Task: estimate the DFT (r2SCAN) result for boundary diffusion of the substitutional-Zr/Al-site-vacancy pair along the Σ3 (111) symmetric tilt boundary with [1$\bar{1}$0] tilt axis in CsCl-type IrAl (remark: not checked against measurements).
Answer: segregation energy from the same defect in bulk IrAl (negative if bound) -0.61 eV